| compound | space group | system | method | result |
|---|---|---|---|---|
| Al3GaInN5 | #44 | - | PET-OMat-S+D3(BJ) (machine-learned potential) | lowest zone-centre optic mode frequency (negative when imaginary) -159.3 cm⁻¹ |
| ruthenium(III) oxide (Ru2O3) | #167 | - | GFN1-xTB (tight binding) | lowest zone-centre optic mode frequency (negative when imaginary) 106.6 cm⁻¹ |
| Sc3Pd2Ni | P4/mmm | - | SG4 | lowest zone-centre optic mode frequency (negative when imaginary) 80.73 cm⁻¹ |
| Pd3In | #221 | +0.8% uniaxial strain along [110] | SevenNet-0 (machine-learned potential) | lowest zone-centre optic mode frequency (negative when imaginary) 99.55 cm⁻¹ |
| Ba2Rh | #225 | on the lattice of Sr2Rh | DFT (PBEsol) | lowest zone-centre optic mode frequency (negative when imaginary) 86.95 cm⁻¹ |
| AgNi2Co3 | #123 | - | MACE-MPA-0 (machine-learned potential) | lowest zone-centre optic mode frequency (negative when imaginary) 74.54 cm⁻¹ |
| Sr2AgAuO4 | #12 | +1% biaxial strain in the (100) plane | r2SCAN meta-GGA | lowest zone-centre optic mode frequency (negative when imaginary) 59.39 cm⁻¹ |
| CaPtSiGe2 | #107 | +2.4% biaxial strain in the (110) plane | r2SCAN meta-GGA | lowest zone-centre optic mode frequency (negative when imaginary) 94.48 cm⁻¹ |
| GaAlB2P4 | Pm | - | r2SCAN meta-GGA | lowest zone-centre optic mode frequency (negative when imaginary) 97.56 cm⁻¹ |
| Hf2N2S | #194 | - | DFT (PBEsol) | lowest zone-centre optic mode frequency (negative when imaginary) 53.46 cm⁻¹; average high-frequency dielectric constant 8.878; mean phonon thermal conductivity κ_ph at a temperature of 300 K 20.92 W/(m K); basal-plane (⊥ c) lattice thermal conductivity at T = 300 K 25.35 W/(m K); c-axis κ_lat at 300 K 12.05 W/(m K); mean κ_lat of the monoisotopic crystal at T = 300 K 21.23 W/(m K) |
| ScPt2Zn3 | #191 | +0.5% biaxial strain in the (0001) plane | r2SCAN meta-GGA | lowest zone-centre optic mode frequency (negative when imaginary) 47.14 cm⁻¹ |
| In3Ga4P6As | R3m | -3% biaxial strain in the (0001) plane | DFT (PBEsol) | lowest zone-centre optic mode frequency (negative when imaginary) 32.89 cm⁻¹ |
| Hf3RuCN3 | Pm-3m | on the lattice of Hf3ZrCN3 | r2SCAN meta-GGA | lowest zone-centre optic mode frequency (negative when imaginary) -94.26 cm⁻¹ |
| Ir2ZnGa | #123 | - | SevenNet-0 (machine-learned potential) | lowest zone-centre optic mode frequency (negative when imaginary) 79.89 cm⁻¹ |
| Li2Pb2S3 | #12 | - | LC-ωPBE | lowest zone-centre optic mode frequency (negative when imaginary) 39.92 cm⁻¹ |
| InGaPSb | #160 | - | PET-OMat-S (machine-learned potential) | lowest zone-centre optic mode frequency (negative when imaginary) 32.03 cm⁻¹ |